Computed values

Formula	Case	Theory	Remark	q_Bader(adsorbate), summed over its original atoms [e]
SiH2I2 adsorbed on bare Ti(0001)	coverage 0.84 per nm², reacted: split into SiH (on Ti), H (on Ti) and 2 × I (on Ti), 1 Si-H and 2 I-Si bonds opened	r2SCAN+rVV10	the slab's magnetism is unchecked; the slab's magnetism is probably much exaggerated; some Bader basins are ill defined	-3.20